{"formula": "OsAsP", "sg": "Pmn2₁, no. 31", "xc": "r2SCAN meta-GGA", "enthalpy of formation [eV/atom]": -0.4}